Calculated properties

Task: estimate the r2SCAN ΔSCF on r2SCAN+rVV10 geometries result for a C atom (in C4H12NSi; bonded to 3 H and N; one of 2 alike) of reacted SiMe3(NMe2) (split into C4H12NSi (on Al and O) and CH3 (on Al)) on bare a-Al2O3 (coverage 0.90 per nm²) (remark: its lab check passed, but had no case like this; one small patch, and a learned potential made the glass; other products may be lower).
Answer: C 1s binding energy (referenced to the vacuum level of the adsorbate-free surface, calibrated to one measured line) 291.72 eV

Q: What does LC-ωPBE-D3(BJ)/SMD//B3LYP-D4 give for aqueous-phase scission of the germanium–oxygen bond in Ge(OGeH3)(OH)2-OGeH3 (a molecular model for GeO2) by the OH⁻ ion (3 further explicit waters, etchant at 1 mol/L, associative path) (remark: this method missed its lab check)?
A: The complexation free energy at 25 °C (reactant complex minus separated reactants) is 3.7 kJ/mol, the free energy of TS1 (Ge–O formation with H transfer) relative to the isolated reactants at 25 °C is 37.6 kJ/mol, the free energy ΔG of the reaction intermediate referenced to infinitely separated reactants (adduct, 25 °C) is -0.5 kJ/mol, the Gibbs free energy of TS2 (Ge–O bond cleavage) relative to the separated reactants at 25 °C is 34.2 kJ/mol and the Gibbs free energy of the product complex relative to the separated reactants at 25 °C is 5.6 kJ/mol.

Task: estimate the r2SCAN+rVV10 on rev-vdW-DF2 geometries result for an ordered monolayer of the phosphonic acid C7H9O3P (R-PO(OH)2 → RPO3H* + ½ H2, R = benzyl) on pristine Co(0001) (3.81 molecules per nm², 2 per cell) (remark: this kind of calculation missed its lab check; such changes were mostly too negative).
Answer: WF shift vs. uncoated substrate -1.89 eV

Task: estimate the HSE06-D3(BJ)//r2SCAN+rVV10 with a ωB97M-V cluster correction result for the reaction O-H* + O-InEt2* → (O)2InEt* + C2H6 (later ligand exchange; following O-H* + InEt3 → O-InEt2* + C2H6; the grafted In is bonded to one O and one OH of the surface) on amorphous SiO2 with 4.1 × 10¹⁴ OH groups/cm² (1.45 nm² cell) (remark: not checked against measurements; one patch of a glass that a learned potential made).
Answer: reaction energy ΔE with the products at infinite separation 0.06 eV, E_adsorbed products − E_reactants, before desorption -0.22 eV and energy required to desorb the gaseous product 0.29 eV

Q: What does r2SCAN+rVV10 give for one Si atom interacting with a free-standing 1H-WS2 monolayer containing one V_S on its top face (remark: r2SCAN+rVV10 missed the one such barrier measured; bonds of the sheet break open)?
A: The E(TS) − E(sheet) − E(free atom) for passage through the sheet is 0.67 eV and the E_TS for crossing the sheet vs an adatom on the pristine sheet is 2.00 eV.

Task: estimate the r2SCAN+rVV10 result for the band of the antisymmetric stretch of H bonded to Ge and Si (one mode per cell) at the reacting site after the step Ge2H6(g) → Ge2H5* + H* (at the two atoms of one dimer (bare Si and bare Ge)) on clean Si(001)-2×1 (2.4 nm² cell) (remark: the product may have lower forms).
Answer: harmonic normal-mode frequency 1695 cm-1 and harmonic vibrational frequency upon H-to-D isotopic substitution 1202 cm-1

Task: estimate the r2SCAN on r2SCAN+rVV10 geometries result for the reaction Ge-Ge + H2S → Ge-SH + H-Ge of one molecule with one Ge-Ge bond in amorphous GeSe network (at one 2.5 Å bond picked for a low product and as typical, with the attacked Ge bonded to 3 Se and 1 Ge, and the leaving Ge to 4 Ge at angles of 82°, 107° and 112° to the bond) (remark: barely checked against measurements; a learned potential made the glass; probably about 0.2 eV too low, to judge by coupled cluster on molecules).
Answer: saddle-point energy (isolated molecule + pristine glass taken as zero) 2.07 eV and activation energy relative to the molecule's lowest-energy state next to the bond 0.77 eV

Task: estimate the rev-vdW-DF2//r2SCAN+rVV10 result for a neutral Sb atom on P's site in clean InP(111)A-(2×2) surface (1.80 nm² cell) (remark: r2SCAN+rVV10 missed its lab check).
Answer: segregation energy from layer 6 to a fourfold site in layer 2, negative if favored -0.28 eV, ΔE_seg(6→2, 3-fold site), negative = favourable -0.66 eV and fourth-layer segregation energy, referenced to the sixth layer, negative if favourable -0.12 eV

Q: What does HSE06 give for Nb on the Al site in InAl3As4 (space group P-43m, cubic) (an ordered alloy)?
A: The d_NN(Nb–As) at q = +2 is 2.47 Å, the distance of the Nb atom from the lattice site, charge +2 is 0.03 Å, the d_NN(Nb–As) at q = +1 is 2.52 Å, the distance of the Nb atom from the lattice site, charge +1 is 0.01 Å, the d_NN(Nb–As) at q = 0 is 2.55 Å and the distance of the Nb atom from the lattice site, charge 0 is 0.01 Å.

Task: estimate the ωB97M-V//ωB97X-D3(BJ) result for the gas-phase protolysis MoO2F2 + HN(CH3)2 → MoO2(N(CH3)2)F + HF.
Answer: Eckart κ(T) for the highest transition state at T = 100 °C 1, Eckart κ(T) for the highest transition state at T = 200 °C 1, Eckart κ(T) for the highest transition state at T = 300 °C 1 and Eckart κ(T) for the highest transition state at T = 400 °C 1

Q: What does CCSD(T)//ωB97X-D3(BJ) give for the gas-phase dissociative ionization e⁻ + TaF4(OH) → TaF3(OH) + F⁺ + 2 e⁻ (remark: not checked against measurements)?
A: The thermodynamic energy threshold E_thr at 0 K is 23.37 eV.

Task: estimate the rev-vdW-DF2 result for IrF6* on F-precovered Ir(211), 11.0 F nm⁻² (1.09 nm² cell) (remark: this method missed its lab check on clean surfaces; the layer rearranges into a higher form than its reference, and a lower one may exist; an adsorbed state may be short-lived; it binds differently on the clean surface).
Answer: adsorption energy relative to that on the clean surface (positive = destabilized) 2.32 eV

Task: estimate the HSE06 result for O on the P site paired with Te on the P site in GaP (charge +1, spin 1/2, about C1 symmetry, nucleus: P with 4 Ga at 2.32 to 2.37 Å, 2.37 Å from the atom with the most spin) (remark: this charge is never the stable one).
Answer: Voronoi spin population of the atom 0.056 electrons, s-orbital spin population in the atom's PAW sphere 0.004 electrons, p contribution to the site's PAW-sphere spin magnetisation 0.020 electrons and d-orbital spin population in the atom's PAW sphere 0.004 electrons

Task: estimate the ωB97M-V/SMD//B3LYP-D4 with no outer waters result for [Ti(C5H7O2)(H2O)4]2+ (solvent: water) (octahedral, doublet, ligand bound by 2 carbonyl O; ligand, in any protonation state: acetylacetonate).
Answer: HOMO level -9.017 eV, lowest unoccupied molecular orbital (LUMO) energy (state may be diffuse) -0.131 eV, ΔE_solv (continuum model) -866.9 kJ/mol and total dipole moment (COM origin) 14.12 D

Task: estimate the rev-vdW-DF2//r2SCAN+rVV10 result for the etch step *Al + *OH + HF(g) + NH3(g) → *Al-F + H2O(g) + NH3(g) (HF turning OH into H2O, with NH3 as the proton's relay) on AlN(10-10) with all top-layer Al and N atoms singly terminated by OH and H, respectively (0.93 nm² cell) (remark: not checked against measurements; a higher saddle may lie on the way; the saddle covers only a later part of the step; the surface is metastable, as it has a lower form).
Answer: E_a from the start of the path 0.46 eV, energy of the transition state with respect to the infinitely separated reactants -0.97 eV and maximum energy increase from any state to any later state along the reaction path, counting desorption 1.03 eV

Task: estimate the ωB97M-V/SMD//B3LYP-D4 result for aq. Cl2 oxidation of Ga(OH)2(H2O)-AsH2 (Ga-As bond, GaAs cluster model) (3 further explicit waters, etchant at 1 mol/L, multistep oxidation) (remark: this method missed its lab check; includes the metal's uptake of water; the metal may hold too few waters).
Answer: E_elec(RC) rel. to isolated reactants -64.4 kJ/mol, electronic energy of the intermediate relative to the separated reactants (with the bond whole and no new group other than water on the metal after the oxidant has split) -275.9 kJ/mol, electronic energy of the second transition state relative to the separated reactants (Ga-Cl forms and Ga-As breaks) -269.0 kJ/mol and ΔE_el(separated reactants → product complex) -380.2 kJ/mol

Q: What does PBEsol on r2SCAN+rVV10 geometries give for a free-standing (110) slab of tetragonal (P42/nmc) ZrO2 with 6 cation layers (indexed on a 3.6 × 3.6 × 5.2 Å cell, with 1 HCl taken up on each face per 26 Å² cell) (remark: not checked against measurements; it may have no barrier to the lower form; sensitive to the arrangement of H; only metastable)?
A: The absolute vacuum-level difference between the two surfaces is 0.12 eV.

Q: What does r²SCAN give for Ge on Sb's site at the Ga core of the 90° Shockley partial in GaSb (space group F-43m) (Burgers vector 1/6⟨112⟩, line along ⟨110⟩, glide plane (111), core structure: glide set, with the double-period reconstruction, one defect per 17.3 Å of line)?
A: The nearest-neighbor distance of Ge at the dislocation core, charge state -1 is 2.47 Å, the Löwdin charge on Ge at the dislocation core in charge state -1 is -0.09 e, the core-centre distance of the minimum-energy site, charge -1 is 5.0 Å and the excess Voronoi cell volume in the defect-free core at its preferred segregation site (charge state -1) is 1.5 %.

Q: What does rev-vdW-DF2 give for the band of the symmetric Si-Cl stretch of Cl bonded to Si (mixed with the skeletal bend at Si bonded to two Cl, O and Si; the 3rd highest in wavenumber of 3 such; one mode per cell) at the reacting site before the step O-Si(SiCl3)Cl2* + H2O → O-Si(SiCl3)Cl(OH)* + HCl (earlier: Si2Cl6 binds at O-H and loses Cl as HCl; SiCl3 = trichlorosilyl) on a-InGaZnO4 surface at a coverage of 6.9 OH/nm² (1.2 nm² cell) (remark: not checked against measurements; one small patch, and a learned potential made the glass)?
A: The infrared intensity I_⊥ (per cell, field perpendicular to the surface plane) is 9.0 km/mol.

Q: What does rev-vdW-DF2 give for adsorbed WOCl4 on tetragonal WSi2(112) (Si termination, 6.4 Cl/nm² preadsorbed) (1.24 nm² cell) (remark: the surface itself rearranges; the layer has a lower arrangement that the search missed; may include a further rebuilding of the surface)?
A: The q_Bader(ads) is -0.17 e, the ΔΦ_ads is 0.40 eV and the highest harmonic wavenumber of the adsorbate is 1018 cm-1.

Task: estimate the r2SCAN+rVV10 result for the band of the umbrella of CH3 bonded to Si (3 modes per cell) at the reacting site after the step O-H* + SiMe3(NMe2) → O-SiMe3* + HNMe2 on GaAs(110) fully covered with Ga–OH and As–H groups (one adsorbate per top-layer Ga or As) (1.4 nm² cell) (remark: not checked against measurements; the product may have lower forms).
Answer: infrared intensity I_⊥ (per cell, field perpendicular to the surface plane) 14 km/mol

Q: What does PBEsol on r2SCAN geometries give for substitutional Si on the Ru site in amorphous Ru46W28N26 (mean over sites) (remark: not checked against measurements; a learned potential made the glass; only 2 sites gave a value)?
A: The substitutional energy with respect to bulk silicon and bulk ruthenium is -1.07 eV.

Q: What does GGA-PBEsol give for an ordered alloy with C on 1 of 8 In sites in InP (space group F-43m) (neutral In7CP8 cell of symmetry R3m, in tension along [111], other stresses relaxed) (remark: may be of another magnetic state; the cell distorts with no load, and only one orientation of that was followed)?
A: The true stress in tension at 15% strain is 8.69 GPa, the true stress in tension at 17.5% strain is 9.02 GPa and the true stress in tension at 20% strain is 8.73 GPa.

Task: estimate the RPBE//rev-vdW-DF2 result for H2O* + I* -> HI* + OH* on Mo/Si-terminated tetragonal MoSi2 (110) (remark: not checked against measurements).
Answer: reaction energy E_rxn, non-interacting separate adsorbates 0.95 eV